[r²SCAN on r²SCAN+rVV10 geometries] polar o-phase (Pca21) HfO2 (001) film with 6 layers of metal ions and vacuum on both sides, polar axis c, 1×2 cell, with 2 × (OH⁻ added on the positive face and H⁺ added on the negative face), doped with 2 Dy for Hf and 1 O vacancy per 52 Å² cell, dopants in the outermost cation layer at the polarization's positive face (remark: not checked against measurements; includes a lasting rearrangement of the host): solution energy (taking up bixbyite Dy2O3 and giving off monoclinic HfO2) = -0.296 eV per Dy